Simulation summary

We ran r2SCAN with HSE06 band edges on a manganese substitutional on lithium in beta-lithium orthotantalate (C2/c, monoclinic) (site 8f at 0.18 0.38 0.36) and found that its unpaired electrons (charge -4) is 2.
We ran HSE06 on a (010)-oriented manganese metasilicate clinopyroxene surface (outermost layer MnO$_2$, subsurface Mn, from the bulk band edges) and found that its ionization energy is 6.57 eV.